Computed values

Calculations on C$_{18}$H$_{12}$N$_{4}$ in P$\bar{1}$, triclinic with r²SCAN+rVV10 yield a mean Bader basin volume (C) of 10.3 Å³, a mean Bader basin volume (H) of 6.9 Å³ and a mean Bader basin volume (N) of 19.2 Å³.

With r²SCAN, we obtain for ordered Mg$_{0.25}$Zn$_{0.75}$Ag in P4/mmm, tetragonal a mean Bader basin volume (Mg) of 5.8 Å³, a mean Bader basin volume (Ag) of 20.1 Å³ and a mean Bader basin volume (Zn) of 13.9 Å³.

Calculations on MgPt in P4/mmm with r²SCAN (remark: metallic, and in good metals electrons carry most of the heat) yield a bulk over shear modulus of 2.07, a longitudinal sound speed of 4.39 km/s, a transverse sound speed of 2.38 km/s, a mean sound speed of 2.66 km/s, a Debye temperature of 317 K and a minimum lattice thermal conductivity of 0.82 W/(m K).

With HSE, we obtain for Ti$_{10}$BaS$_{16}$ in P$\bar{1}$, triclinic a sizes of the largest moments within atomic spheres (Ti) of 0.65 μB.

Calculations on B2 AlPd in Pm$\bar{3}$m, cubic with r²SCAN yield a mean interband ε2 from 800 to 2500 nm of 0.48.

With r²SCAN, we obtain for GaVSc$_{2}$N in P4/mmm, tetragonal a permittivity at 633 nm (ε1) of 14 and a permittivity at 633 nm (ε2) of 23.

Calculations on GaZn$_{2}$Cu in P4/mmm, tetragonal with r²SCAN yield a mean Bader charge (Cu) of -0.14 e, a mean Bader charge (Zn) of 0.08 e and a mean Bader charge (Ga) of -0.02 e.

Calculations on BaLaMg6 in Amm2 with r²SCAN yield a width of hyperbolic range of 0.00 eV and a mean interband ε2 from 800 to 2500 nm of 39.